Simulation summary

With PBEsol, we obtain for a nanosheet of WSSe [Pmma] (1-layer slab) an electron affinity (EA) of 3.79 eV.
With HSE12+SOC, we obtain for CaWO4(010) surface [P2/c] (11.5 Å thick) an electron affinity (EA) of 2.78 eV.
Calculations on a nanosheet of orthorhombic CuGeO3 (1-layer slab) with rMS-RPBEl (remark: not the ground state) yield an electron affinity (EA) of 5.44 eV.
Calculations on a nanosheet of Sr2SeBr2 [R-3m] (1-layer slab) with vdW-DF-C09 yield an electron affinity (EA) of 3.15 eV.
With r2SCAN+SOC, we obtain for CuSiAsS(11-20) surface [R3m] (9.4 Å thick) an electron affinity (EA) of 4.81 eV.
With HSE06, we obtain for CuZn2P2O8(001) surface [P-1] (18.4 Å thick) an electron affinity (EA) of 4.85 eV.
With HSE12s, we obtain for AgCdInSe3(010) surface [Cm] (4.3 Å thick) an electron affinity (EA) of 3.70 eV.
With HSE06, we obtain for MgB2S4(100) surface [I4/m] (13.5 Å thick) an electron affinity (EA) of 3.50 eV.